| Crystal | Space group | Case | Method | Calculated energy gap between occupied and unoccupied states [eV] |
|---|---|---|---|---|
| rhombohedral Sb₄Te₃ | R3̄m, no. 166 | Cd substituting for Sb (Cd_Sb) (3-fold site), 1 in every 16 substituted | r2SCAN | 0.000 |